Computed values

| crystal | space group | system | functional | remark | surface energy [J/m2] | expt. |
|---|---|---|---|---|---|---|
| tetragonal RhAuCu2 (110) surface | No. 123 | 3.9 Å film | PET-OMAD-S (machine-learned potential) | - | 1.82 | - |
| orthorhombic Ga (110) surface | No. 63 | 10.5 Å film | DFT (LDA) | doubtful: it includes the strain energy of another functional's geometry | 0.67 | Ga (Cmce): mean surface energy = 0.77 J/m² (293 K) |
| cubic Li2NiIn (110) surface | No. 216 | 10.8 Å film | PET-OMat-S (machine-learned potential) | - | 0.88 | - |
| NiV2Se4 | C2/m | (010) surface, 8.3 Å film | DFT (LDA) | doubtful: it includes the strain energy of another functional's geometry | 0.87 | - |
| tetragonal Ta4IrCo (101) surface | No. 124 | 5.9 Å film | DFT (PBEsol) | - | 2.96 | - |
| monoclinic Sc2Ni2Si (010) surface | No. 15 | 10.0 Å film | hybrid DFT (HSE06) | doubtful: it includes the strain energy of another functional's geometry | 1.74 | - |
| rhombohedral ordered In0.25Al0.75Sb (11-20) surface | No. 160 | 8.8 Å film | N12 | doubtful: it includes the strain energy of another functional's geometry | 0.47 | - |
| In3SbTe2 | Immm | (100) surface, 8.6 Å film | MACE-MPA-0 (machine-learned potential) | - | 0.21 | - |
| monoclinic GeO2 (001) surface | No. 12 | 15.1 Å film | MACE-MPA-0 (machine-learned potential) | - | 0.56 | - |
| monoclinic SrLaO4 (010) surface | No. 8 | 6.1 Å film | BLYP | doubtful: it includes the strain energy of another functional's geometry | 0.72 | - |
| tetragonal TaNbMoMn (110) surface | No. 99 | 13.2 Å film | hybrid DFT (HSE06) | doubtful: it includes the strain energy of another functional's geometry | 3.03 | - |
| Zr3SiO | Cmcm | (100) surface, 3.5 Å film | r2SCAN+SOC | doubtful: it includes the strain energy of another functional's geometry | 1.81 | - |